Task: estimate the rev-vdW-DF2 result for Al substituting for Pd in PdNb2S4Se2 in C2/m (1 in 5) (remark: doubtful: it includes the strain energy of another functional's geometry).
Answer: substitution energy -0.76 eV

Q: What does SCAN+rVV10 give for a neutral selenium vacancy (site 4 of 4) in Cr5NaSe8 in C2/m, No. 12 (calculated in a cell of 28 atoms)?
A: The net spin moment of the cell is 32 μB and the largest spin moment on one atom is 3.662 μB.

Task: estimate the r²SCAN result for Hg3Pb3SeS5 in Cm, No. 8.
Answer: density 7.232 g/cm³, mean distance to the nearest neighbour 2.615 Å, lattice constant a 15.65 Å, lattice constant b 4.244 Å, lattice constant c 10.39 Å and β of the conventional cell 103.3 °

Task: estimate the PBEsol result for vanadium at the zirconium position in a sheet of ZrHf2S4Se2 (1/4 substitution).
Answer: ionization potential 5.78 eV

Task: estimate the MACE-MPA-0 (machine-learned potential) result for Li2Pt2La4In7Mg in P1, No. 1 (remark: doubtful: the cell and its end members may not have kept one structure).
Answer: energy of mixing from Mg4La2PtLi and In4La2PtLi in the Amm2 structure -14.85 meV/atom

Task: estimate the r²SCAN result for rhodium at the copper position (site 2 of 2) in enargite-type Cu3SbS4 (1/12 substitution) (remark: doubtful: the average over energy may be far from the value at the Fermi level itself, and can even change the other way).
Answer: density of states within about 0.4 eV of the Fermi level 0.361 states/eV per atom

Task: estimate the r²SCAN result for Ni2PdTiGe2 in P4mm, No. 99.
Answer: density of states within about 0.4 eV of the Fermi level 0.696 states/eV per atom, spin polarisation near the Fermi level -14.33 % and largest spin moment on one atom 0.487 μB

Task: estimate the HISS result for Pt2FeTa in I4/mmm, No. 139.
Answer: calculated band gap 0.00 eV

Task: estimate the PET-MAD-S 1.6 (machine-learned potential) result for a neutral Te-on-In antisite (6-fold site) in In2Sb2SeTe5 in Cm (30-atom cell, from the pure elements) (remark: doubtful: it includes the strain energy of another functional's geometry).
Answer: defect formation energy 1.28 eV

Task: estimate the HSE06 result for a neutral platinum vacancy (site 1 of 3) in AlPt4Mg2Si3 in P-4m2, No. 115 (40 atoms per supercell, pure elements as reference) (remark: doubtful: it includes the strain energy of another functional's geometry).
Answer: defect formation energy 2.14 eV

Q: What does HSE06 give for BaSn2O3 in C2/c?
A: The shortest distance between two atoms is 2.042 Å.

Task: estimate the HSE06 result for Ga4Ag2VZr in P4mm, No. 99 (remark: doubtful: the cells may be in different spin or electronic states, so their differences needn't come from the stated change).
Answer: volume 17.3 Å³ per atom

Q: What does SevenNet-0 (machine-learned potential) give for the LaSbP2(010) surface in Cm, No. 8 (film thickness 7.9 Å) (remark: doubtful: the cells may differ in a second way, such as a distortion that only some of them made, so their differences needn't come from the stated change)?
A: The surface energy is 0.67 J/m².

Q: What does r²SCAN give for a neutral manganese vacancy in MnRaN3 in Cmcm, No. 63 (30 atoms per supercell, pure elements as reference) (remark: doubtful: it includes the strain energy of another functional's geometry)?
A: The defect formation energy is 2.20 eV.

Q: What does HSE06 give for a (100) film of Mn2Ga5 (about 9 Å thick, with In for the outermost Ga) (remark: doubtful)?
A: The work function is 4.03 eV.

Task: estimate the PBEsol+D3(BJ) result for a sheet of SbSeCl in R-3m, No. 166 (3-layer-thick film) (remark: doubtful).
Answer: electron affinity 5.50 eV

Task: estimate the BEEF-vdW result for Zr3Hf2InN4 in C2/m, No. 12.
Answer: density of states within about 0.4 eV of the Fermi level 0.529 states/eV per atom and energy of mixing from InHf5N4 and InZr5N4 in the C2/m structure -6.308 meV/atom

Task: estimate the r²SCAN+rVV10 result for cobalt at the magnesium position (site 2 of 2) in magnesium orthosilicate (Mg2SiO4) in P-3m1, No. 164 (1/12 substitution).
Answer: net spin moment of the cell 3 μB and largest spin moment on one atom 2.614 μB

Task: estimate the vdW-DF-cx result for a (100) film of MgLa2Ga2 (about 8 Å thick (on the ordered crystal's own axes), with Al for the outermost Ga).
Answer: work function 3.10 eV

Task: estimate the LDA result for the Al3AuPt2Zr3(10-10) surface in P-62m, No. 189 (film thickness 11.8 Å).
Answer: calculated band gap 0.00 eV

Q: What does HSE06 give for the Zn6CuPtBa2(10-10) surface in R-3m, No. 166 (film thickness 7.6 Å) (remark: doubtful: it includes the strain energy of another functional's geometry)?
A: The surface energy is 0.76 J/m².

Task: estimate the r²SCAN+D3(BJ) result for η-carbide-type Cu2Ti4O.
Answer: density of states within about 0.4 eV of the Fermi level 0.624 states/eV per atom, spin polarisation near the Fermi level -21.24 % and largest spin moment on one atom 0.404 μB

Q: What does HSE06 give for Y3Mn4Sn4 in Immm?
A: The density of states within about 0.4 eV of the Fermi level is 0.417 states/eV per atom, the spin polarisation near the Fermi level is -57.21 % and the largest spin moment on one atom is 4.278 μB.

Q: What does LDA give for a neutral arsenic vacancy (site 2 of 5) in Ga4In2PAs5 in Cm, No. 8 (36 atoms per supercell, pure elements as reference) (remark: doubtful: it includes the strain energy of another functional's geometry)?
A: The defect formation energy is 3.37 eV.

Task: estimate the PET-OMat-S (machine-learned potential) result for ordered CoIn0.25Al0.75 in Pmmm, No. 47.
Answer: volume 12.6 Å³ per atom

Task: estimate the LDA result for the PdMg3(11-20) surface in P6_3/mmc, No. 194 (film thickness 9.2 Å) (remark: doubtful: it includes the strain energy of another functional's geometry).
Answer: surface energy 1.00 J/m²

Task: estimate the r²SCAN+SOC result for germanium at the aluminum position (site 1 of 7) in Al4Mo in Cm, No. 8 (1/24 substitution).
Answer: density of states within about 0.4 eV of the Fermi level 0.278 states/eV per atom

Task: estimate the PET-OMAD-S (machine-learned potential) result for Y6As5Bi in C2/m, No. 12.
Answer: shear modulus (Hill average) 44.00 GPa, Young's modulus (Hill average) 110.0 GPa, Poisson's ratio (Hill average) 0.250, longitudinal speed of sound in a polycrystal 4.600 km/s, transverse speed of sound in a polycrystal 2.656 km/s and elastic Debye temperature 301.1 K

Task: estimate the r²SCAN result for GaAlSc8Y2N12 in Cm, No. 8.
Answer: hole mass (harmonic mean over directions) 0.472 m_e and energy of mixing from YSc4GaN6 and YSc4AlN6 in the P3m1 structure 0.133 meV/atom

Task: estimate the HISS result for the (11-20) surface of Ru4RhNi in P3m1 (4.0 Å film).
Answer: calculated band gap 0.00 eV

Task: estimate the PET-OMAD-S (machine-learned potential) result for AlB2As2Sb in P3m1.
Answer: shear modulus (Hill average) 53.78 GPa, Young's modulus (Hill average) 134.3 GPa, Poisson's ratio (Hill average) 0.249, longitudinal speed of sound in a polycrystal 5.730 km/s, transverse speed of sound in a polycrystal 3.314 km/s and elastic Debye temperature 417.1 K

Task: estimate the r²SCAN result for Bi2Sb2SeTe5 in Imm2.
Answer: energy of formation -0.02 eV per atom